DFT results

Task: estimate the DFT-PBEsol result for B₃P₂Sb (P3m1) (-0.5% biaxial strain in the (0001) plane).
Answer: lowest zone-center optical phonon frequency (negative if imaginary) 122.2 cm⁻¹, Tr(κ_L)/3 at 300 K 155.2 W m⁻¹ K⁻¹, lattice thermal conductivity κ_⊥ (normal to c) at 300 K 190.8 W m⁻¹ K⁻¹, c-axis lattice thermal conductivity at 300 K 83.89 W m⁻¹ K⁻¹ and mean κ_lat of the monoisotopic crystal at T = 300 K 178.5 W m⁻¹ K⁻¹

Task: estimate the PET-MAD-S 1.6 (machine-learned potential) result for AlW (P4/nmm).
Answer: lowest zone-center optical phonon frequency (negative if imaginary) 140.9 cm⁻¹

Q: What does DFT-PBEsol give for Mg₂Ca₂SiGe (Pmc2₁) (remark: without LO-TO splitting)?
A: The highest optical phonon frequency at Γ is 286 cm⁻¹.

Q: What does SevenNet-0 (machine-learned potential) give for Ba4C3F (Pm-3m)?
A: The lowest zone-center optical phonon frequency (negative if imaginary) is 60.53 cm⁻¹.